HfCl4 adsorbate on α-quartz SiO2(0001) with 9.7 F atoms nm⁻², 0.70 intact molecules per nm² by CCSD(T)-corrected RPA+rSE//r2SCAN+rVV10 (remark: not checked against measurements) -> adsorption energy E_ads (negative = exothermic) -0.38 eV
amorphous In-Ga-O with In:Ga = 1:2, O atom (bonded to 1 In and 2 Ga; 3.22 Å from the defect) (the higher in shift of 2 such) at an O vacancy holding one H (charge +1; as H on metal; the missing O was bonded to 1 In and 2 Ga; nearest metals Ga at 1.9 Å, Ga at 2.0 Å, In at 2.3 Å, In at 3.3 Å and Ga at 3.5 Å) by r2SCAN meta-GGA (remark: not checked against measurements; a learned potential made the glass; without the cell's charged background, about 0.2 eV higher per unit of positive charge; with the core hole its sign may differ) -> ΔE_B(O 1s, initial state) with respect to the pristine-film O average -0.20 eV, initial-state O 1s core-level shift (CLS) from the same atom's binding energy in the pristine structure -0.01 eV
surface reaction HCHO_ads → HCO_ads + H_ads on single-crystal Cu(111) by r2SCAN+rVV10//rev-vdW-DF2 (remark: not checked against measurements) -> reaction energy with each species adsorbed separately 0.20 eV
the reaction Ru(dmbd)(CO)3* → Ru(CH3C(CH)C(CH2)CH3)(CO)3* + H* on Ru(0001) precovered with 7.5 H per nm², 1.59 nm² cell, dmbd: 2,3-dimethylbutadiene by optB88-vdW//rev-vdW-DF2 (remark: the same calculation in rev-vdW-DF2 missed its lab check on clean surfaces' barriers; a ligand is bound by another atom than usual; DFT didn't follow the whole path) -> E_TS − E_IS, with the adsorbed reactant as initial state 0.60 eV
chlorine incorporated in place of oxygen in a low-density amorphous InGaZnO4 network (mass density 4.75 g/cm³) by HISS (remark: a learned potential made the glass; not checked against measurements; some of its traps are shallow in r2SCAN, and may ionise in a larger cell) -> σ[ε(+1/-1)], site-to-site 0.19 eV
Al2O3 (R-3c), corundum-type structure, in tension along [10-1-1], other stresses relaxed by RPBE -> σ_true at 1% tensile strain 3.04 GPa, σ_true at 2.5% tensile strain 7.04 GPa, σ_true at 5% tensile strain 12.1 GPa, σ_true at 7.5% tensile strain 15.0 GPa, σ_true at 8.8% tensile strain 15.4 GPa, σ_true at 9.4% tensile strain 15.4 GPa
H/Si(001)-(2×1) (fully covered apart from the reacting sites), band of the symmetric Ge-Si stretch of Si bonded to two Cl and two Ge (mixed with the symmetric Si-Cl stretch of Cl bonded to Si; motion of the slab's own bonds; one mode per cell) at the reacting site after the step SiCl2(g) → SiCl2* (at the two atoms of one dimer (bare Ge and bare Ge)), 2.4 nm² surface cell by r2SCAN+rVV10 (remark: the product may have lower forms; less sure, as it couples to atoms that were held) -> weight of the assigned motion in the band 47 %
bare Mo(110) versus hydroxylated monoclinic ZrO2(-111), with 4.5 bridging OH per nm², initial uptake of dicarbonyl(methylcyclopentadienyl)(nitrosyl)molybdenum with no inhibitor, precursor at 10 Pa by transition-state theory on rev-vdW-DF2//r2SCAN+rVV10 (no better than guessing on published processes) (remark: this method missed its lab check on sticking probabilities; first steps on ideal surfaces, not a film's selectivity; this approach missed its lab check on selectivity; uptake on Mo(110) may be too high) -> decadic logarithm of the uptake rate ratio r(Mo(110))/r(ZrO2) at 150 °C 8.1, decadic logarithm of the uptake rate ratio r(Mo(110))/r(ZrO2) at 250 °C 7.7, decadic logarithm of the uptake rate ratio r(Mo(110))/r(ZrO2) at 350 °C 7.4
amorphous HfO2 surface with an OH density of 6.7 nm⁻², reaction O-H* + HfCp(NMe2)3 → O-Hf(C5H5)(NMe2)2* + HNMe2 (HfCp(NMe2)3 = (cyclopentadienyl)tris(dimethylamido)hafnium) at a full inhibitor layer of butylamine (bound by BuNH2 + OH* → C4H10N* + H2O; 4.2 per nm²), surface cell area 1.19 nm² by ωB97M-V//r2SCAN+rVV10 (remark: not checked against measurements; a spectator ligand has slipped on or left its metal; a surface atom is drawn up, over an unknown barrier; one patch of a glass that a learned potential made) -> reaction energy from the separated reactants to the adsorbed products 1.95 eV
splitting of surface-bound Ta(NH2)F3 into surface-bound TaF3 and NH2 on the nitrogen-terminated (10-11) face of the epsilon phase of TaN by harmonic transition-state theory on RPBE//rev-vdW-DF2 -> log10 of the forward rate constant in s⁻¹ at 200 °C 5.2, log10 of the forward rate constant in s⁻¹ at 300 °C 6.6, log10 of the forward rate constant in s⁻¹ at 400 °C 7.6, log10 of the backward rate constant in site⁻¹ s⁻¹ at 300 °C and unit coverages 4.6
second intermediate in the aqueous cleavage of the Si-O bond of SiF3-OAs(OH)2 (a cluster model of arsenic-doped oxide) by water (helped by H3PO4), 3 further explicit waters, etchant at 1 mol/L, associative path; at this point: adduct by ωB97M-V/SMD//B3LYP-D4 -> Wiberg index of the scissile Si–O bond to the leaving group 0.68, IAO charge on the central Si atom 1.99 e, IAO partial charge of the leaving oxygen atom -0.94 e
wurtzite-structure AlN with 16.7% of its cation sites occupied by Sc, (0001) epitaxial film, biaxial strain of +1%, alloy modelled by one Al40Sc8N48 SQS, spatially uniform P reversal passing through hexagonal BN-like layers by GGA-PBEsol (remark: not checked against measurements) -> energy barrier for polarization reversal 219.9 meV per formula unit, reaction energy of polarization switching, E_final − E_initial, without dopant rearrangement 0.7 meV per formula unit
gas-phase dissociation SiBr(OMe)3⁻ → Si(OMe)3 + Br⁻ by ωB97M-V//ωB97X-D3(BJ) (remark: not checked against measurements; the ion is at best metastable) -> dissociation energy at 0 K 0.72 eV
[Al(C6H13NO4)(OH)(H2O)4]²⁺(aq), octahedral, singlet, ligand bound by 1 carboxyl O, protonated at alcohol O ×2 and amine N; ligand, in any protonation state: bicinate by B3LYP-D4/C-PCM with no outer waters -> bond length r(O-H) at the H bearing the most positive charge 0.972 Å, zero point energy E_ZP 849.1 kJ/mol, coordination number of the Al center 6
reaction (Cp)* → cyclo[CCHCHCHCH]* + H* on Si-terminated CoSi2(111) precovered with 2.0 Co(Cp) per nm², supercell area of 1.49 nm² by RPBE//rev-vdW-DF2 -> E_TS − E_IS, with the adsorbed reactant as initial state 0.55 eV, reverse activation barrier from the separately adsorbed products 0.55 eV
NEt3 adsorbed on hydroxylated anatase TiO2(001), with 4.7 terminal OH per nm², 0.78 intact molecules per nm² by HSE06-D3//r2SCAN+rVV10 (remark: not checked against measurements; the real surface's reconstruction is left out; at best metastable, as a reacted form is lower in r2SCAN+rVV10) -> adsorption energy E_ads (negative = exothermic) -1.00 eV
Mo(110)-(2×1) with 0.5 ML of O in threefold hollow sites, Cl atom (in AlCl2; bonded to Al; Cl-Al 2.08 Å) of reacted AlCl3 (split into AlCl2 (on O) and Cl (on Mo)), θ = 0.89 nm⁻² by r2SCAN ΔSCF on r2SCAN+rVV10 geometries (remark: not checked against measurements; other products may be lower) -> Cl 2p3/2 binding energy shift relative to Cl bonded to Al in gas-phase AlCl3 (work function of the adsorbate-free surface added) -2.18 eV, initial-state Cl 2p3/2 chemical shift referenced to Al-bonded Cl in the free AlCl3 molecule, after adding the surface's pre-adsorption work function -0.56 eV, screening term in ΔE_B(Cl 2p3/2) relative to Al-bound Cl in AlCl3(g), with the adsorbate-free work function φ added to the Fermi-referenced E_B -1.62 eV
asymmetric (-5 -3 4)/(-3 2 1) interface between θ-CuAl2 grains misoriented by 31° by GGA-PBEsol (remark: not checked against measurements) -> grain boundary formation energy 0.51 J m⁻²
aqueous equilibrium [MnCl3(H2O)2]⁻ + Cl⁻ ⇌ [MnCl4]²⁻ + 2 H2O by PBE0-D3(BJ)/SMD//B3LYP-D4 with no outer waters (remark: the same calculation in ωB97M-V/SMD missed its lab check; the method's mean absolute error on like measurements is 8.8 log units) -> lg K for complex formation at 25 °C 6.7
Si on C's site near the interface of SiO2 on the polar faces of 4H-SiC, 0.4 Å into the 4H-SiC from interface 2, the C face, (000-1), of 4H-SiC against SiO2, at a site bonded to 4 Si by TASK (remark: one site in one model; the same calculation in HSE06 missed its lab check) -> U_eff (q = 0) 4.50 eV
Ni on Se's site in free-standing monolayer InSe by HSE06 hybrid DFT (remark: the same atoms are lower as another defect; such sites, shapes and spins missed their lab check) -> total spin moment, charge state +1 1 Bohr magnetons, nearest-neighbour Ni–In distance in charge state +1 2.72 Å, Bader charge on Ni (q = +1) -0.09 e, total spin moment, charge state 0 0.0 Bohr magnetons, nearest-neighbour Ni–In distance in charge state 0 2.53 Å, Bader charge on Ni (q = 0) -0.23 e
Pt (Fm-3m, cubic), Al_Pt at the ISF on the (111) plane by PBEsol on r2SCAN geometries (remark: not checked against measurements) -> E_seg at the site nearest the fault plane, negative for binding -0.003 eV, minimum segregation energy among sites near the fault, negative if attractive -0.041 eV
hydroxylated rutile SnO2(110) (4.7 terminal OH nm⁻², 4.7 bridging OH nm⁻²), reaction O-Sn(NMe2)3* + H2O → O-Sn(NMe2)2(OH)* + HNMe2 (co-reactant's ligand exchange; following O-H* + Sn(NMe2)4 → O-Sn(NMe2)3* + HNMe2; the grafted Sn is bonded to one O and one OH of the surface), 1.29 nm² supercell by rev-vdW-DF2//r2SCAN+rVV10 (remark: not checked against measurements; sensitive to the slab's thickness) -> ΔE_ads before reaction (negative if bound) -0.76 eV, best-site reaction energy including product desorption, from separated reactants to separated products (best of the sites found) -0.43 eV, pre-desorption reaction energy, from separated reactants to adsorbed products -0.28 eV
Σ21 (4-21)[11-2] symmetric tilt grain boundary in bcc Ta by PBEsol + SOC + Landauer transport (remark: the same calculation in r2SCAN missed its lab check) -> specific resistance 0.674 fΩ m², average reflection probability R 54.4 %, Landauer conductance divided by cross-sectional area 0.8075 ×10¹⁵ S/m²